Simulation summary

Formula  Space group  System  Theory  avg. distance from Ag to its 4 NNs [Å]
AgCuCe2O2S2  P2_1/m, monoclinic  2 + 2 superlattice  DFT-PBEsol  2.658